low-cristobalite SiO$_{2}$(101) (single-silanol coverage: 4.9 nm⁻²), band of the C-C stretch of CH2 bonded to C and Si (mixed with the C-C stretch of CH3 bonded to C; rock of CH3 bonded to C; one mode per cell) at the reacting site after the step O-H* + Si(nPr)Cl3 → O-Si(nPr)Cl2* + HCl, 1.6 nm² per periodic cell by rev-vdW-DF2 (remark: not checked against measurements; the product may have lower forms) -> infrared intensity (per cell, field normal to the surface) 0.1 km/mol